First-principles data

Ba2BiNbO6 (R-3, rhombohedral), n-type conduction; HSE06+SOC; peak τ-scaled power factor σS²/τ at 300 K: 9.5 ×10¹⁰ W/(m K² s); peak τ-scaled power factor σS²/τ at 600 K: 29 ×10¹⁰ W/(m K² s); peak τ-scaled power factor σS²/τ at 900 K: 48 ×10¹⁰ W/(m K² s)